{"formula": "glassy AlOF", "case": "ligand transfer F* + Zn(CH3)2 → CH3* + ZnF(CH3), which hands CH3 to a top Al atom (originally bonded to 4 F and 2 O), 1.39 nm² surface cell", "xc": "transition-state theory on ωB97M-V//r2SCAN+rVV10", "remark": "r2SCAN+rVV10 missed its lab check on barriers; a higher saddle may lie on the way; a lower path may exist; one site of one small amorphous model; the barrier may be largely the molecule's release from another site; the products lie above the transition state; the starting site has a lower form", "lg(r/s⁻¹) per free surface site at 150 °C, starting from the gas at a pressure of 1 Torr": -5.6, "lg(r/s⁻¹) per free surface site at 250 °C, starting from the gas at a pressure of 1 Torr": -4.4, "lg(r/s⁻¹) per free surface site at 350 °C, starting from the gas at a pressure of 1 Torr": -3.6, "lg(k/s⁻¹) at 150 °C, reactant already adsorbed": -1.3, "lg(k/s⁻¹) at 250 °C, reactant already adsorbed": 1.2, "lg(k/s⁻¹) at 350 °C, reactant already adsorbed": 3.0}
{"formula": "thermal ALD cycle Pt(CH2CHCH2)2 / purge / O2 / purge for Pt on Pt(111)", "case": "doses: 10 Pa for 2 s then 100 Pa for 10 s, with 5 s purges", "xc": "a mean-field microkinetic model on rev-vdW-DF2 (worse than guessing on published processes)", "remark": "this model missed its lab check; the precursor already loosens a ligand as it lands; the model has no sink for the precursor's carbon, so any that stays limits growth; self-limited growth; growth that counts as self-limited may still rise with the dose", "net Pt growth per cycle at 300 °C [atoms/nm²]": 13}
{"formula": "acid-promoted Si-C bond cleavage of SiF3-CH2Cl by H3O⁺ in aqueous solution, a cluster model for as-deposited and plasma-treated low-k dielectrics", "case": "3 added explicit waters, c(etchant) = 1 mol/L, along the associative path", "xc": "ωB97M-V/SMD//B3LYP-D4", "remark": "this method missed its lab check; probably too high, as the hydronium must stay beside the bond", "Eel(reactant complex) − Eel(separated reactants) [kJ mol⁻¹]": -19.1, "ΔE_elec of TS1 (Si–O formation, H transfer) vs. separated reactants [kJ mol⁻¹]": 14.5, "electronic energy ΔE of the addition intermediate referenced to the free reactants [kJ mol⁻¹]": -9.6, "electronic energy of the second transition state relative to the separated reactants (Si-O forms, Si-C breaks and H transfer) [kJ/mol]": 115.9, "electronic energy change from the isolated reactants to the product complex [kJ mol⁻¹]": -109.7}
{"formula": "SiH3CH3* → CH3* + SiH3* on Si-terminated Mo5Si3(110)", "xc": "RPBE//rev-vdW-DF2", "remark": "not checked against measurements", "ΔE of reaction with adsorbates at infinite separation [eV]": -0.05}
{"formula": "reaction RuOF4* + H* → RuOF3* + HF* on Ru(0001) precovered with 11.8 H per nm²", "case": "surface cell area 1.02 nm²", "xc": "harmonic transition-state theory on r2SCAN+rVV10//rev-vdW-DF2", "remark": "the same calculation in rev-vdW-DF2 missed its lab check on clean surfaces' barriers; the barrier may be too low, as DFT didn't follow the whole path; DFT didn't follow the whole path; may be too fast, as any rise to the separated fragments isn't counted", "log₁₀(k1/s⁻¹), forward step, per site with θ = 1 for each adsorbed reactant, T = 200 °C": 3.0, "log₁₀(k1/s⁻¹), forward step, per site with θ = 1 for each adsorbed reactant, T = 300 °C": 4.9, "log₁₀(k1/s⁻¹), forward step, per site with θ = 1 for each adsorbed reactant, T = 400 °C": 6.3}
{"formula": "a single Zr adatom on Pd(111)", "xc": "RPBE", "remark": "the same calculation in r2SCAN+rVV10 missed its lab check on metal adatoms; the slab's magnetism may be an artefact", "Ead, free-atom reference (negative for exothermic adsorption) [eV]": -6.746}
{"formula": "reaction Rh(EtCp)(CO)2* → Rh(cyclo[C(CHCH3)CHCHCHCH])(CO)2* + H* on Rh(111) precovered with 7.6 CO per nm²", "case": "surface cell area 1.57 nm²", "xc": "optB88-vdW//rev-vdW-DF2", "remark": "the same calculation in rev-vdW-DF2 missed its lab check on clean surfaces' barriers; any barrier to entering the layer is left out", "transition-state level on the energy profile, with the gas-phase reactant as zero [eV]": -2.28}
{"formula": "Si-Ge bond breaking by F⁻(aq) in SiGe modeled as a SiH2(GeH3)-GeH3 cluster", "case": "4 added explicit waters, c(etchant) = 1 mol/L, along the associative path", "xc": "ωB97M-V/SMD//B3LYP-D4", "remark": "this method missed its lab check; no saddle was found, so a constrained structure stands in for it", "electronic energy of TS2 (Si-Ge bond cleavage) relative to the separated reactants [kJ mol⁻¹]": 13.7, "TS3 electronic energy referenced to the free reactants (Si-O bond-forming step) [kJ mol⁻¹]": 16.2}